1. P6_3/mmc Ru(10-11) covered by Pnma NiSi(001): r2SCAN+rVV10 interface separation energy 4.47 J/m², smallest cross-interface atomic separation 2.27 angstrom, contact potential across the interface -0.430 eV
2. P-3m1 SrMg2As2(10-11) covered by Fm-3m Al(111): r2SCAN+rVV10 (remark: this method failed a lab check: work of separation) interface separation energy 0.703 J/m²
3. P6_3/mmc WS2(0001) covered by Pm-3m KZnF3(100): r2SCAN+rVV10 interface separation energy 0.442 J/m², smallest cross-interface atomic separation 2.74 angstrom, interface dipole Δ 0.292 eV
4. C2/c Ba2ZnO3(001) covered by P6_3/mmc Zr(10-11), coincidence cell 3: r2SCAN+rVV10 (remark: this method failed a lab check: work of separation) interface separation energy 1.73 J/m²
5. Fm-3m GeTe(100) covered by R-3m KLaS2(10-14): r2SCAN+rVV10 interface separation energy 0.607 J/m², smallest cross-interface atomic separation 2.53 angstrom, interface dipole Δ -1.45 eV
6. Pmc2_1 ScAlN2(100) [wurtzite (11-20)] covered by P6_3/mmc CuAlO2(11-20): r2SCAN+rVV10 interface separation energy 2.44 J/m², smallest cross-interface atomic separation 1.85 angstrom, interface dipole Δ 1.72 eV
7. I4/mcm Zr2Si(101) covered by P-3m1 Ta2C(0001): r2SCAN+rVV10 interface separation energy 4.04 J/m², smallest cross-interface atomic separation 2.63 angstrom, contact potential across the interface 1.73 eV
8. P-6m2 WC(10-10) covered by P4_2/mnm CrO2(100): r2SCAN+rVV10 interface separation energy 1.38 J/m², smallest cross-interface atomic separation 2.09 angstrom, contact potential across the interface 1.04 eV
9. Fm-3m Mg2Si(111) on Fd-3m Ge(110), fit 2: r2SCAN+rVV10 interface separation energy 0.964 J/m², smallest cross-interface atomic separation 2.48 angstrom, interface dipole Δ -1.71 eV
10. P-3m1 Ge2Sb2Te5(0001) covered by Fm-3m Pt(111): r2SCAN+rVV10 (remark: this method failed a lab check: work of separation) interface separation energy 1.62 J/m²
11. P6_3mc CdBr2(0001) [4H polytype] covered by Fm-3m Na2O(111): r2SCAN+rVV10 interface separation energy 0.258 J/m², smallest cross-interface atomic separation 3.33 angstrom, interface dipole Δ -0.731 eV
12. I4/mcm Ta2Ni(101) covered by Pnnm PtGe2(010): r2SCAN+rVV10 interface separation energy 4.06 J/m², smallest cross-interface atomic separation 2.29 angstrom, contact potential across the interface 0.131 eV
13. Cmc21 Si2N2O(010) on R-3m B(10-11): r2SCAN+rVV10 interface separation energy 4.29 J/m², smallest cross-interface atomic separation 1.46 angstrom, interface dipole Δ -0.960 eV
14. Pmn2_1 AgCu2PS4(110) covered by Im-3m Ta(110): r2SCAN+rVV10 (remark: this method failed a lab check: work of separation) interface separation energy 3.21 J/m²
15. P4_2/nmc HfO2(001) covered by Pmmn Ag3Sn(001), coincidence cell 3: r2SCAN+rVV10 (remark: this method failed a lab check: work of separation) interface separation energy 0.539 J/m²
16. P4/nmm PbClF(001) covered by P4/nmm SrHCl(001), coincidence cell 2: r2SCAN+rVV10 interface separation energy 0.181 J/m², smallest cross-interface atomic separation 3.32 angstrom, interface dipole Δ -0.0293 eV
17. Fm-3m Au(110) covered by I4/m Ti5Se4(110): r2SCAN+rVV10 interface separation energy 1.32 J/m², smallest cross-interface atomic separation 2.67 angstrom, contact potential across the interface -1.42 eV
18. Fm-3m RbF(100) covered by Amm2 BaTiO3(100): r2SCAN+rVV10 interface separation energy 1.72 J/m², smallest cross-interface atomic separation 2.07 angstrom
19. Pnma GeS(001) covered by Fm-3m SrTe(100): r2SCAN+rVV10 interface separation energy 0.282 J/m², smallest cross-interface atomic separation 3.00 angstrom, interface dipole Δ -0.382 eV
20. C2/m In2Ge2O7(110) covered by Fm-3m CaO(100), coincidence cell 2: r2SCAN+rVV10 interface separation energy 1.30 J/m², smallest cross-interface atomic separation 2.21 angstrom, interface dipole Δ -2.46 eV
21. Pnnm In4Te3(010) covered by Fm-3m SrSe(100): r2SCAN+rVV10 interface separation energy 0.273 J/m², smallest cross-interface atomic separation 3.35 angstrom, interface dipole Δ -0.953 eV
22. P6_3/mmc MoTe2(0001) covered by I4/mcm TlInTe2(110): r2SCAN+rVV10 interface separation energy 0.268 J/m², smallest cross-interface atomic separation 3.73 angstrom, interface dipole Δ -0.108 eV
23. Fm-3m ScAs(100) covered by Pmmn Cu3Al(100): r2SCAN+rVV10 interface separation energy 1.62 J/m², smallest cross-interface atomic separation 2.39 angstrom, contact potential across the interface 0.617 eV
24. Fm-3m Cu(111) covered by Pnma Ni2Ge(101), coincidence cell 3: r2SCAN+rVV10 interface separation energy 3.04 J/m², smallest cross-interface atomic separation 2.33 angstrom, contact potential across the interface -0.0877 eV
25. P4_12_12 TeO2(100) covered by Cmcm ScSi(010), coincidence cell 2: r2SCAN+rVV10 (remark: this method failed a lab check: work of separation) interface separation energy 2.99 J/m²
26. Zn(0001)/tungsten carbide-type MoC(10−10): r2SCAN+rVV10 work of interfacial separation per unit area 2.03 J/m², adhesion work (no more than twice the surface energy of the metal) 1.15 J/m², contact angle (CA) 0 °, interfacial separation 2.27 angstrom
27. Pn-3m Cu2O(111) covered by Pbcn CaNb2O6(100): r2SCAN+rVV10 interface separation energy 0.993 J/m², smallest cross-interface atomic separation 1.90 angstrom, interface dipole Δ -3.35 eV
28. P2_1/m MoTe2(001) covered by P-31m Ta2N(10-10): r2SCAN+rVV10 interface separation energy 1.54 J/m², smallest cross-interface atomic separation 2.73 angstrom, contact potential across the interface -0.432 eV
29. Pmn2_1 Ag3PS4(010) covered by C2/c MgGeO3(11-1): r2SCAN+rVV10 interface separation energy 0.656 J/m², smallest cross-interface atomic separation 2.22 angstrom, interface dipole Δ 1.57 eV
30. I-42d CuGaSe2(110) covered by R3c BiAlO3(11-20): r2SCAN+rVV10 interface separation energy 1.06 J/m², smallest cross-interface atomic separation 1.88 angstrom, interface dipole Δ -0.673 eV
31. Fm-3m MgSe(100) on Fm-3m YN(100): r2SCAN+rVV10 interface separation energy 0.616 J/m², smallest cross-interface atomic separation 2.11 angstrom, interface dipole Δ 0.798 eV
32. P-42m AgIn5Se8(001) covered by Fm-3m GeTe(100): r2SCAN+rVV10 interface separation energy 0.484 J/m², smallest cross-interface atomic separation 2.99 angstrom, interface dipole Δ -0.384 eV